{"compound": "CH3CH2CH2CH adsorbed on Si-terminated TiSi(210) (axes b < c < a)", "method": "rev-vdW-DF2", "remark": "this method missed its lab check", "formation energy (against CH4(g) and H2(g)) [eV]": 2.10}
{"compound": "a free-standing (100) film of 8 cation layers cut from tetragonal (P42/nmc) Hf0.5Zr0.5O2", "system": "indexed on a 3.6 × 3.6 × 5.2 Å cell, Hf and Zr in alternate planes, bare", "method": "r²SCAN+rVV10", "remark": "not checked against measurements; the film left that phase as it relaxed, and what it became depends on the search", "effective coordination number in cation layer 1 (counted from the surface, mean of both faces)": 5.6, "effective coordination number in cation layer 2 (counted from the surface, mean of both faces)": 6.5, "effective coordination number in cation layer 3 (counted from the surface, mean of both faces)": 6.3, "effective coordination number in cation layer 4 (counted from the surface, mean of both faces)": 6.4}
{"compound": "hydroxylated m-HfO₂(1̄11) slab with 2.3 singly coordinated and 2.3 bridge-bonded OH groups per nm² of surface", "system": "Hf atom (in C3H9HfO3; bonded to 3 O, and to 2 O of the surface) of the adsorbed product of the step O-H* + Hf(OMe)4 → O-Hf(OMe)3* + MeOH, adsorbate coverage of 0.76 per nm²", "method": "HSE06 ΔSCF on r²SCAN+rVV10 geometries", "remark": "its lab check passed, but had no case like this; the product may have lower forms; less sure for a transition metal in a compound", "core-level Hf 4f7/2 binding-energy shift (relative to the substrate's own line) [eV]": 0.02}
{"compound": "β-ZrF4(-111)", "system": "reaction Zr(OCH3)* + F* + Si(CH3)3(OCH3)(g) → Zr(OCH3)2* + SiF(CH3)3(g) at a top Zr atom (originally bonded to 6 F), 1.80 nm² cell", "method": "r²SCAN+rVV10", "remark": "not checked against measurements", "reaction energy of the ligand's uptake [eV]": -0.25}
{"compound": "8-formula-unit anatase TiO₂ supercell with 1 Sn substituted for Ti", "system": "P4̄2m phase, no external stress", "method": "DD-PBE0 on r²SCAN+rVV10 geometries", "remark": "not checked against measurements", "computed band gap [eV]": 3.6}
{"compound": "ZnO (P63mc) with Ga on 2.78% of the Zn sites (1.2×10²¹ cm⁻³)", "system": "periodic array of neutral dopants, at the undoped r2SCAN lattice, site symmetry 3m", "method": "r²SCAN", "remark": "not checked against measurements", "mean nearest-neighbor distance of Ga [Å]": 1.877, "shortest nearest-neighbor distance of Ga [Å]": 1.876, "longest nearest-neighbor distance of Ga [Å]": 1.879, "displacement of Ga from the lattice site [Å]": 0.00, "mean nearest-neighbor distance of the replaced atom in the undoped host [Å]": 1.973}
{"compound": "neutral hydrolysis of the B-F bond of [BF₃-F]⁻ in water", "system": "+3 explicit H2O, pure H2O, direct, no adduct", "method": "r²SCAN-D4/SMD//B3LYP-D4", "remark": "this method missed its lab check", "Gibbs energy of the reactant complex relative to the separated reactants (25 °C) [kJ/mol]": 14.0, "Gibbs energy of the transition state relative to the separated reactants (B-O forms and B-F breaks, 25 °C) [kJ/mol]": 127.5, "Gibbs energy of the product complex relative to the separated reactants (25 °C) [kJ/mol]": 32.4}
{"compound": "CF₂O* → CFO* + F* on Cu(111)", "method": "optB88-vdW//rev-vdW-DF2", "remark": "not checked against measurements", "reaction energy (each species adsorbed separately) [eV]": -0.39}